First-principles data

- amorphous Ga-Zn-O with Ga:Zn = 1:5, H on metal at an O vacancy holding two H (charge 0): r2SCAN meta-GGA (remark: such values missed their lab check, which had only other elements; a learned potential made the glass; most sites include a lasting rearrangement of the glass) average absolute value of C_Q(²H) across 16 sites 0.061 MHz, ²H C_Q magnitude (min. of 16 sites) 0.039 MHz, highest absolute value of C_Q(²H) across 16 sites 0.090 MHz, 1σ spread in the magnitude of C_Q(²H) across 16 sites 0.016 MHz, mean magnitude of the nuclear quadrupole coupling constant C_Q of ²H over the 6 sites bonded to 1 Ga and 1 Zn 0.068 MHz, mean absolute value of C_Q(H-2) over the 6 sites bonded to 2 Zn 0.063 MHz
- interstitial O near the interface of amorphous Al2O3 on bixbyite In2O3(001), 2.7 Å into the amorphous Al2O3 from interface 2, bonded to 1 Al + 1 In + 1 O at charge +2, bonded to 3 Al at charge -2: HSE06 hybrid DFT (remark: one site in one model; its depth differs with its charge) net spin polarization N↑ − N↓ in charge state +2 0.00 μB, d$_{min}$ of the O atom (bond to O, q = +2) 1.451 Å, IAO partial charge on O (charge state +2) -0.43 e
- Nb2N in P-31m, Os on N's site, the lowest of the inequivalent sites, rich limits set by the pure elements or spontaneous vacancies, ignoring other compounds: PBEsol on r2SCAN geometries (remark: not checked against measurements) dissolution energy of Os from bulk Os (Nb-rich) 4.66 eV, dissolution energy of Os from bulk Os (N-rich) 7.87 eV
- W$_{2}$C (tungsten semicarbide) in P$\bar{3}$1m, vacancy-mediated migration of Ca, on W's site, paired with a vacancy of W: RPBE on r2SCAN geometries (remark: not checked against measurements; activation energies built on it missed their lab check) migration barrier E$_{m}$ (∥ [001]) 3.42 eV, upper limit on the migration energy for diffusion in all three dimensions 3.56 eV, maximum saddle-point energy of the dopant-moving jumps, with the lowest dopant–vacancy pair as zero 1.66 eV